We ran optPBE-vdW on Ca3PdNi (P21/m) (remark: doubtful: it includes the strain energy of another functional's geometry) and found that its E$_{form}$ is -0.44 eV atom⁻¹. We ran HSE on Ag$_{2}$CuAl$_{2}$ (Imm2) (remark: doubtful: it includes the strain energy of another functional's geometry) and found that its E$_{form}$ is -0.06 eV atom⁻¹. We ran GGA-PBEsol on Pd$_{8}$Sn$_{3}$Pb (Pm) and found that its E$_{form}$ is -0.48 eV atom⁻¹. When NaO (P63/mmc) is calculated with HSE, the E$_{form}$ is -1.04 eV atom⁻¹. In the lab, Na2O2 (P-62m) shows a formation enthalpy of -505 kJ/mol (298 K). When Ti$_{2}$W$_{5}$C$_{3}$N$_{4}$ (P3m1) is calculated with r²SCAN+SOC, the E$_{form}$ is -0.55 eV atom⁻¹. When CaFe$_{2}$SiP (I4mm) is calculated with WC (remark: doubtful: it includes the strain energy of another functional's geometry), the E$_{form}$ is -0.72 eV atom⁻¹. When Hf$_{2}$Zr$_{4}$FeSn$_{2}$ (Amm2) is calculated with r²SCAN, the E$_{form}$ is -0.33 eV atom⁻¹. When Cu2FeAlO4 (P-3m1) is calculated with r²SCAN+rVV10 (remark: doubtful: it includes the strain energy of another functional's geometry), the E$_{form}$ is -1.76 eV atom⁻¹. When CaLaZn (I4mm) is calculated with HSE (remark: doubtful: it includes the strain energy of another functional's geometry), the E$_{form}$ is -0.17 eV atom⁻¹. We ran SevenNet-l3i5 (machine-learned potential) on LaIrGeN (P4/nmm) and found that its E$_{form}$ is -0.88 eV atom⁻¹. When Y$_{2}$Mn$_{2}$ReNiSi$_{4}$ (I-4) is calculated with vdW-DF2 (remark: doubtful: it includes the strain energy of another functional's geometry), the E$_{form}$ is -0.45 eV atom⁻¹. When Ta$_{5}$Mo$_{2}$ (R-3m) is calculated with r²SCAN+SOC, the E$_{form}$ is -0.12 eV atom⁻¹. When Zr$_{3}$MoN$_{6}$ (Cmc2$_{1}$) is calculated with SCAN+rVV10 (remark: doubtful: it includes the strain energy of another functional's geometry), the E$_{form}$ is -1.47 eV atom⁻¹. When Fe16IrAu (C2/m) is calculated with GGA-PBEsol, the E$_{form}$ is 0.06 eV atom⁻¹. When Mg$_{2}$Hg$_{4}$Se$_{5}$S (P1) is calculated with r²SCAN+rVV10+SOC, the E$_{form}$ is -0.65 eV atom⁻¹. We ran MACE-MPA-0 (machine-learned potential) on LaZrSbO$_{6}$ (P312) and found that its E$_{form}$ is -2.85 eV atom⁻¹. We ran GGA-PBEsol on Ru2RhAl3 (P4/mmm) and found that its E$_{form}$ is -0.80 eV atom⁻¹. When HgGeSb$_{2}$ (I-42d) is calculated with GAM, the E$_{form}$ is 0.12 eV atom⁻¹. When MgSc$_{2}$Hf (R-3m) is calculated with rVV10 (remark: doubtful: it includes the strain energy of another functional's geometry), the E$_{form}$ is 0.01 eV atom⁻¹. When L21 ZrCu$_{2}$In is calculated with MACE-MPA-0 (machine-learned potential), the E$_{form}$ is -0.24 eV atom⁻¹. When SrMg$_{5}$O$_{6}$ (C2/m) is calculated with vdW-DF-cx (remark: doubtful: it includes the strain energy of another functional's geometry), the E$_{form}$ is -2.84 eV atom⁻¹. When MoCoNi$_{2}$ (Cmcm) is calculated with r²SCAN, the E$_{form}$ is 0.05 eV atom⁻¹. We ran PET-OMat-S (machine-learned potential) on Fe$_{13}$In$_{2}$Ga (Amm2) and found that its E$_{form}$ is 0.09 eV atom⁻¹. We ran LDA on CdZnGe$_{2}$As$_{4}$ (I-4) (remark: doubtful: it includes the strain energy of another functional's geometry) and found that its E$_{form}$ is -0.08 eV atom⁻¹.